(110)-oriented NaBaHgBi surface in #216, 14.1 Å thick film / mBEEF / computed minimum direct band gap 0.636 eV
(11-20)-oriented ordered Ga0.25Al0.75As0.25Sb0.75 surface in #156, 10.7 Å thick film / r2SCAN / computed minimum direct band gap 1.287 eV
Sc2CF2 in #164, sheet, 1 layer thick / HSE12s / computed minimum direct band gap 2.448 eV
(010)-oriented ordered In0.25Al0.75P surface in #8, 5.9 Å thick film / LDA / computed minimum direct band gap 1.269 eV
PbS in P21/m / HSE06 / computed minimum direct band gap 1.086 eV; vs expt.: PbS (rocksalt, Fm-3m): smallest direct gap = 0.41 eV (300 K)
Ga2Al3As3Sb2 in Imm2, (100) surface, 4.1 Å film / HSE06 / computed minimum direct band gap 1.655 eV
K3In2Br5 in #139 / r2SCAN / computed minimum direct band gap 2.067 eV
MgPb2Sn2S5 in R3m / mBEEF / computed minimum direct band gap 0.606 eV
(010)-oriented ordered Mg0.4Zn0.6S0.2Se0.8 surface in #44, 8.1 Å thick film / r2SCAN+D3(BJ) / computed minimum direct band gap 2.645 eV
GaSF in #58, sheet, 2-layer-thick film / HISS / computed minimum direct band gap 5.514 eV / directional harmonic mean hole mass ⟨1/mh*⟩⁻¹ 0.530 m₀
(001)-oriented ordered Sn0.5Ge0.5 surface in #51, H-capped slab of thickness 6.2 Å / LDA / computed minimum direct band gap 0.946 eV
CdO (cadmium oxide), (110) film, thickness t ≈ 11 Å / HSE03 / computed minimum direct band gap 1.932 eV
ordered InTe0.25Se0.375S0.375 in #8 / rVV10 (remark: doubtful: the gap is so narrow that the bands may be crossed or inverted) / computed minimum direct band gap 0.122 eV
(100)-oriented orthorhombic perovskite scandium aluminate surface, 7.8 Å thick film / HISS / computed minimum direct band gap 5.619 eV
(101)-oriented SrB2C2 surface in #140, 8.9 Å thick film / r2SCAN / computed minimum direct band gap 0.603 eV
CoPS (cobalt phosphosulfide) in #14, (010) surface plane, 10.7 Å thick film / PBEsol (remark: doubtful: the gap is so narrow that the bands may be crossed or inverted) / computed minimum direct band gap 0.164 eV